{"formula": "Cd3Zn4Te7", "sg": "R3m, rhombohedral", "xc": "DFT (PBEsol)", "remark": "doubtful", "⟨ε∞⟩": 9.174, "Tr(κL)/3 at 300 K [W/m·K]": 4.359, "phonon thermal conductivity κph in the plane normal to c at 300 K [W/m·K]": 4.668, "lattice thermal conductivity parallel to c (300 K) [W/m·K]": 3.743, "Tr(κL)/3 at 300 K with zero isotopic mass variance [W/m·K]": 4.449, "n∞ (orientational average)": 3.029}
{"formula": "Na2Be2AsP", "sg": "Imma, orthorhombic", "xc": "r²SCAN+D3(BJ)-ATM", "⟨ε∞⟩": 6.971, "n∞ (orientational average)": 2.640}
{"formula": "Cs2SCl6", "sg": "Fm-3m", "xc": "AK13", "⟨ε∞⟩": 2.985, "n∞ (orientational average)": 1.728, "signed birefringence (nε − nω)": 0.000}
{"formula": "Ag3NbSeTe3", "sg": "R3m", "case": "on the lattice of K3NbSeTe3", "xc": "DFT (PBEsol)", "remark": "doubtful", "⟨ε∞⟩": 8.161, "n∞ (orientational average)": 2.857}
{"formula": "KTl2TaO4", "sg": "Cm, monoclinic", "case": "-1.5% biaxial strain in the (001) plane", "xc": "AK13", "⟨ε∞⟩": 3.528, "n∞ (orientational average)": 1.878}
{"formula": "Cs5CuO2Te", "sg": "P4/mmm", "xc": "r2SCAN meta-GGA", "remark": "doubtful", "⟨ε∞⟩": 3.496, "n∞ (orientational average)": 1.870}
{"formula": "Sn4CdPbS2Te4", "sg": "Cm, monoclinic", "xc": "DFT (PBEsol)", "remark": "doubtful", "⟨ε∞⟩": 37.97, "n∞ (orientational average)": 6.162}
{"formula": "zinc metagermanate (ZnGeO3)", "sg": "R-3, rhombohedral", "case": "on the lattice of ZnHfO3", "xc": "DFT (PBEsol)", "remark": "doubtful", "⟨ε∞⟩": 5.297, "n∞ (orientational average)": 2.301}
{"formula": "Zn6SnO8", "sg": "Fm-3m, cubic", "xc": "DFT (PBEsol)", "remark": "doubtful", "⟨ε∞⟩": 4.970, "n∞ (orientational average)": 2.229}
{"formula": "Ba5AsP7", "sg": "Cm", "xc": "r²SCAN+D4", "remark": "doubtful", "⟨ε∞⟩": 8.564, "n∞ (orientational average)": 2.926}
{"formula": "Ca2SnTe3", "sg": "Immm, orthorhombic", "xc": "DFT (PBEsol)", "remark": "doubtful", "⟨ε∞⟩": 12.44, "n∞ (orientational average)": 3.527}
{"formula": "Cd2GeSiAsP3", "sg": "P1", "xc": "r2SCAN meta-GGA", "⟨ε∞⟩": 10.74, "n∞ (orientational average)": 3.277}